{"formula": "In3GaScAlN6", "sg": "Cm", "xc": "MACE-MPA-0 (machine-learned potential)", "compression modulus [GPa]": 124}
{"formula": "NbMoGe2Si2", "sg": "Pm", "xc": "PET-MAD-S 1.6 (machine-learned potential)", "compression modulus [GPa]": 161}
{"formula": "ZrTiNbN3", "sg": "Imm2", "xc": "PET-OMAD-S (machine-learned potential)", "compression modulus [GPa]": 262}
{"formula": "CsRbPtCl6", "sg": "F-43m", "xc": "PBE", "compression modulus [GPa]": 10}
{"formula": "CdCl2", "sg": "P-3m1", "xc": "vdW-DF-C09", "compression modulus [GPa]": 26}
{"formula": "MgSiO3", "sg": "C2/m", "measured": "MgSiO3 (enstatite, orthorhombic pyroxene): bulk modulus = 107.8 GPa (298 K, adiabatic, isotropic average)", "xc": "MACE-MPA-0+D3(BJ) (machine-learned potential)", "compression modulus [GPa]": 182}
{"formula": "Hf5TiMo2N4", "sg": "C2", "xc": "PET-OMAD-S (machine-learned potential)", "compression modulus [GPa]": 185}
{"formula": "PdNiBi2", "sg": "P-3m1", "xc": "MACE-MPA-0 (machine-learned potential)", "compression modulus [GPa]": 80}
{"formula": "Co2NiRuSi8", "sg": "P4/mmm", "xc": "PET-OMat-S (machine-learned potential)", "compression modulus [GPa]": 162}
{"formula": "Zr3TiPd4Sn4", "sg": "P-43m", "xc": "MACE-MPA-0 (machine-learned potential)", "compression modulus [GPa]": 112}
{"formula": "ordered Ge0.375Si0.625", "sg": "Amm2", "xc": "PBEsol", "compression modulus [GPa]": 85}
{"formula": "Cs2CaHgF6", "sg": "Fm-3m", "xc": "PW91", "compression modulus [GPa]": 53}